DFT results

1. MoVC2(10-10) slab (P-3m1, #164), 7.4 Å thick layer: PBEsol work function φ 4.64 eV
2. RhPdZnAl(110) slab (P4mm, #99), 4.3 Å thick layer: PBEsol work function φ 4.77 eV
3. Rh2Zn4GeSi(11-20) slab (P-6m2, #187), 8.1 Å thick layer: r2SCAN work function φ 4.75 eV
4. TaPd8(100) slab (I4/mmm, #139), 8.2 Å thick layer: HSE06 work function φ 4.69 eV
5. Co2PtNi3Al6, (100) slab, t_film ≈ 12 Å, surface ∥ parent {102}_tet, Ru replacing the outermost Co: HSE12 (remark: doubtful) work function φ 4.78 eV
6. Sc3Ni2Ga(110) slab (P4/mmm, #123), 4.5 Å thick layer: PBEsol work function φ 3.34 eV
7. Ti8Ir2Ga (C2/m), (110) surface, 8.2 Å film: PBEsol work function φ 3.52 eV
8. BaSnBi2, (001) slab, about 9 Å thick, orientation given in the ordered crystal's axes, with antimony in place of the outermost bismuth: PBEsol+D3(BJ) work function φ 3.66 eV
9. Ti2TaIr(110) slab (P4/mmm, #123), 8.7 Å thick layer: r2SCAN work function φ 4.29 eV
10. ZrCoSi3 (Cmmm), (100) surface, 5.7 Å film: PBEsol work function φ 4.72 eV
11. LaRhPdP2(100) slab (P4/nmm, #129), 8.4 Å thick layer: LDA work function φ 4.35 eV
12. Sc4RhGa3, (110) slab, thickness t ≈ 9 Å: PBEsol work function φ 3.88 eV
13. MgIrZn2(100) slab (I4/mmm, #139), 5.7 Å thick layer: PBEsol work function φ 4.46 eV
14. corundum-type divanadium trioxide(11-20) slab, 9.5 Å thick layer: PBEsol (remark: doubtful) work function φ 4.15 eV [observed: V2O3 (R-3c): work function 4.9 eV (average for clean surface)]
15. Hf4TiN4(001) slab (I4/m, #87), 9.0 Å thick layer: r2SCAN work function φ 2.87 eV
16. Ti4CSb2, (001) slab, about 14 Å thick, orientation given in the ordered crystal's axes, with vanadium in place of the outermost titanium: HSE06 work function φ 4.08 eV
17. Co3AuSn2, (10-10) film, about 11 Å thick (on the ordered crystal's own axes): r2SCAN (remark: doubtful) work function φ 4.41 eV
18. Mg4PtPdGe2(11-20) slab (P-6m2, #187), 10.9 Å thick layer: HSE06 work function φ 4.20 eV
19. delta-Pd2Al3(10-10) slab, 7.3 Å thick layer: r2SCAN work function φ 4.56 eV
20. Ni2Al5, (001) slab, thickness t ≈ 10 Å: HISS work function φ 4.49 eV
21. VMn3Te8, neutral vanadium antisite on the Te site (next to 3 Mn) in a sheet, 36-atom supercell: r2SCAN work function φ 4.91 eV
22. LaYBi2(11-20) slab (R-3m, #166), 11.3 Å thick layer: HSE06 work function φ 3.71 eV
23. V3CoNi2 (P4/mmm), (110) surface, 3.5 Å film: r2SCAN work function φ 4.34 eV
24. AuZn5(010) slab (P21/m, #11), 4.0 Å thick layer: HSE12s (remark: doubtful) work function φ 3.76 eV